| Formula | Symmetry | Case | Functional | Result | experiment |
|---|---|---|---|---|---|
| PdSn2 | #64 | - | r²SCAN | density ρ 8.72 g/cm3; formation energy ΔEcp relative to the most competing phases 7 meV per atom; cohesive energy Ec 3.87 eV per atom; D(EF) 0.34 per eV per atom | - |
| Ba24SbN7F24 | #8 | - | r2SCANh | volume 23.7 Å^3/atom | - |
| CoAu7Bi4Sb12(02-21) slab | #148 | spin polarisation off | r²SCAN | γ_surf 0.53 J/m^2 | - |
| Cu6Hg3Sb4S12 | #146 | - | HSE06 | theoretical minimum direct energy gap 1.18 eV; theoretical band gap with SOC 1.16 eV; density ρ 5.58 g/cm3; formation energy ΔEcp relative to the most competing phases -10 meV per atom | density = 5.88 g/cm³ (gruzdevite, calculated from X-ray cell) |